Formula, Symmetry, Case, Functional, Remark, Result
ScAl2B6, "P6/mmm, No. 191", "neutral aluminum on the boron site, 54-atom cell", r²SCAN, -, mean density of states in a window of roughly ±0.4 eV centred on E_F 0.155 states/eV per atom
MgAg2Ga5, "Pbam, No. 55", "zinc replacing gallium (site 2 of 3), 1 in 20", LDA, -, mean density of states in a window of roughly ±0.4 eV centred on E_F 0.325 states/eV per atom
TaVW4, "P4/mmm, No. 123", -, LAK, -, mean density of states in a window of roughly ±0.4 eV centred on E_F 0.503 states/eV per atom
TaAl7, "Fm-3m, No. 225", "lead replacing aluminum (next to 10 Al and 2 Ta), 1 in 56", GGA-PBEsol, -, mean density of states in a window of roughly ±0.4 eV centred on E_F 0.600 states/eV per atom
Pt3Ir2Co, "Cmmm, No. 65", -, N12, -, mean density of states in a window of roughly ±0.4 eV centred on E_F 1.439 states/eV per atom; spin polarization P close to the Fermi level -8.27 %; maximum spin magnetic moment on a single atom 1.713 Bohr magnetons
Ca5Ir3S6O6, P-62m, -, r²SCAN, "doubtful: the cells may be in different spin or electronic states, so their differences needn't come from the stated change", mean density of states in a window of roughly ±0.4 eV centred on E_F 0.395 states/eV per atom
CrCuAl2, "P4/mmm, No. 123", -, HSE, -, mean density of states in a window of roughly ±0.4 eV centred on E_F 0.301 states/eV per atom; spin polarization P close to the Fermi level 10.37 %; maximum spin magnetic moment on a single atom 3.350 Bohr magnetons
Sr2WAgO6, "C2/m, No. 12", -, r2SCAN+D3(BJ)-ATM, -, mean density of states in a window of roughly ±0.4 eV centred on E_F 0.218 states/eV per atom
anticotunnite Mg2Si, -, -, MS-PBEl, -, mean density of states in a window of roughly ±0.4 eV centred on E_F 0.180 states/eV per atom
Gd2Ni12As7, "P-6, No. 174", -, GGA-PBEsol, -, mean density of states in a window of roughly ±0.4 eV centred on E_F 0.618 states/eV per atom; spin polarization P close to the Fermi level -7.77 %; maximum spin magnetic moment on a single atom 6.978 Bohr magnetons
Nb6Si5, C2/c, "neutral Nb vacancy (5-fold site), 44-atom cell", BEEF-vdW, -, mean density of states in a window of roughly ±0.4 eV centred on E_F 0.543 states/eV per atom
Hf3ZrCN3, Pm-3m, "neutral O interstitial, 32-atom cell", GGA-PBEsol, -, mean density of states in a window of roughly ±0.4 eV centred on E_F 0.236 states/eV per atom
LiTiFePt, F-43m, -, r²SCAN, doubtful, mean density of states in a window of roughly ±0.4 eV centred on E_F 0.886 states/eV per atom; spin polarization P close to the Fermi level -57.83 %; maximum spin magnetic moment on a single atom 2.286 Bohr magnetons
MnRh3Zn4, "P4/mmm, No. 123", "neutral manganese-site vacancy, 32-atom cell", GGA-PBEsol, -, mean density of states in a window of roughly ±0.4 eV centred on E_F 0.607 states/eV per atom; spin polarization P close to the Fermi level -10.30 %; total spin moment per cell 10.34 Bohr magnetons; maximum spin magnetic moment on a single atom 3.302 Bohr magnetons
florenskyite (TiFeP), -, -, optB88-vdW, -, mean density of states in a window of roughly ±0.4 eV centred on E_F 0.725 states/eV per atom
TiVCSi, Pmm2, "neutral C vacancy, 32-atom cell", HSE12s, -, mean density of states in a window of roughly ±0.4 eV centred on E_F 0.481 states/eV per atom
IrAg2CuAl4, "P3m1, No. 156", "neutral iridium on the aluminum site (next to 3 Ir), 32-atom cell", TM, -, mean density of states in a window of roughly ±0.4 eV centred on E_F 0.300 states/eV per atom
FeB-type TiB, -, "bromine replacing boron, 1 in 16", HSE, -, mean density of states in a window of roughly ±0.4 eV centred on E_F 0.345 states/eV per atom
Rh3Se8, R-3, -, GGA-PBEsol, -, mean density of states in a window of roughly ±0.4 eV centred on E_F 0.335 states/eV per atom
ZrTi3C2S2, "P3m1, No. 156", "neutral carbon on the sulfur site (next to 6 Ti), 32-atom cell", SCAN+rVV10, -, mean density of states in a window of roughly ±0.4 eV centred on E_F 0.306 states/eV per atom
VW2MoSi8, "P4/mmm, No. 123", "neutral tungsten on the vanadium site, 48-atom cell", r²SCAN, -, mean density of states in a window of roughly ±0.4 eV centred on E_F 0.199 states/eV per atom
MoAl4, "Cm, No. 8", -, BEEF-vdW, -, mean density of states in a window of roughly ±0.4 eV centred on E_F 0.369 states/eV per atom
In4GaAlSb6, "C2, No. 5", "tin replacing indium (site 1 of 4), 12.5% Sn", MS1, -, mean density of states in a window of roughly ±0.4 eV centred on E_F 0.408 states/eV per atom
Ti6Pt7Al16, "Fm-3m, No. 225", "indium replacing aluminum (13-fold site), 1 in 16", optPBE-vdW, -, mean density of states in a window of roughly ±0.4 eV centred on E_F 0.369 states/eV per atom
HfNbMo2N4, "P3m1, No. 156", -, HSE, -, mean density of states in a window of roughly ±0.4 eV centred on E_F 0.401 states/eV per atom
A15 Mo3Sn, "Pm-3n, No. 223", "indium replacing tin, 1 in 8", r²SCAN, -, mean density of states in a window of roughly ±0.4 eV centred on E_F 0.550 states/eV per atom
LuCuSi, P63/mmc, "Y substituting for Lu, 1 in 8", rev-vdW-DF2, -, mean density of states in a window of roughly ±0.4 eV centred on E_F 0.392 states/eV per atom
SnSi7, "P21/m, No. 11", "aluminum replacing tin, 25% Al", optB88-vdW, -, mean density of states in a window of roughly ±0.4 eV centred on E_F 0.079 states/eV per atom
Ca3Pd7Ag2, "C2/m, No. 12", "neutral interstitial silver, 36-atom cell", MGGAC, -, mean density of states in a window of roughly ±0.4 eV centred on E_F 0.391 states/eV per atom
Bi2AsTe, "R-3m, No. 166", "neutral helium in an interstitial position, 32-atom cell", r²SCAN, -, mean density of states in a window of roughly ±0.4 eV centred on E_F 0.509 states/eV per atom
PtNi2Cu5, "Pbam, No. 55", -, MS-PBEl, -, mean density of states in a window of roughly ±0.4 eV centred on E_F 0.765 states/eV per atom
MnVSe3, "Pm, No. 6", "neutral selenium-site vacancy (next to 3 Mn and 1 V), 30-atom cell", mBEEF, "doubtful: the cells may be in different spin or electronic states, so their differences needn't come from the stated change", mean density of states in a window of roughly ±0.4 eV centred on E_F 0.397 states/eV per atom; total spin moment per cell 0.032 Bohr magnetons